First-principles data

rock-salt ZrC (Fm3̄m), +1.12% shear strain between [110] and [001]
functional: PBEsol
resistivity ρ at 300 K: 16.2 μΩ·cm
experiment: unstrained ZrC (Fm-3m): resistivity 63.3 μΩ cm (298 K, conductivity)